When orthorhombic GaIn$_{4}$P$_{5}$ (Imm2) (ε_[001] = -1.2%, uniaxial) is calculated with DFT (r2SCAN), the longest center-to-vertex distance in the P coordination polyhedron is 2.555 Å and the strain averaged over the two transverse directions is 0.417 %. When CuGeO2 (Cm) is calculated with vdW-DF-cx, the average DOS within approximately ±0.2 eV of the Fermi level is 0.669 states/eV per atom and the max. atomic spin moment m$_{s}$ is 0.001 μ_B.